When GeIn₂O₇Sn (Cm) is calculated with SevenNet-0 (machine-learned potential), the bulk modulus is 98 GPa.